DFT results

When the reaction Ge-Se + HF → Ge-F + H-Se of one molecule with one Ge-Se bond in GeSe2 in the amorphous state (product state for one 2.44 Å Ge–Se bond chosen for a low-energy transition state, attacked Ge bonded to 2 Se, leaving Se bonded to 2 Ge with a bond angle of 94°) is calculated with r2SCAN+rVV10 (remark: a learned potential made the glass; the attacked bond doesn't fully break), the distance from the attacked Ge to the leaving Se is 2.90 Å, the distance from the attacked Ge to the molecule's F is 1.80 Å, the distance from the molecule's F to the transferred H is 2.78 Å and the distance from the leaving Se to the transferred H is 1.48 Å.